crystal  system  theory  remark  result
the reactant complex of the gas-phase oxidative addition Ir(C2H4)Cp + HCl → IrH(C2H4)CpCl  singlet  ωB97X-D3(BJ)  -  S − S(separated reactants) at 298 K and 1 bar -137.7 J/(mol K); net charge of the first reactant fragment from Hirshfeld population analysis -0.21 e
self-supporting (100)-cut sheet of orthorhombic HfO2 (polar space group Pmn2_1, No. 31) made up of 5 layers of cations  pristine surface, indexed using lattice parameters 3.4, 5.1 and 3.8 Å  r2SCAN+rVV10  not checked against measurements  vertical distance from cation layer 1 to cation layer 2, counted from the surface and averaged over the upper and lower faces 1.420 Å; vertical distance from cation layer 2 to cation layer 3, counted from the surface and averaged over the upper and lower faces 1.805 Å
3C-silicon carbide  As interstitial defect, +1 charge state with 2 unpaired e⁻  HSE06 (partly with r2SCAN force constants) + T-matrix  not checked against measurements; the defect's scattering is probably a little low; a weak resonance can come from the cell's size; leaves out scattering by the defect's spin or reorientation; rough, as a distortion around the defect is nearly unstable  resonant frequency of phonon–defect scattering 4.0 THz
W at the coincidence interface of Ru(0001) with N-terminated wurtzite AlN(000-1)  one solute atom per 0.76 nm², matched at 4:3 surface cells, rotated by 30°, AlN strained by 0.5% and 0.5%  r²SCAN  not checked against measurements; an idealized interface, with no sites tried inside the AlN; includes a transfer of charge that parted faces wouldn't have  free-surface segregation energy of a solute from a substitutional site in bulk Ru to the AlN fracture surface (negative if bound) -1.33 eV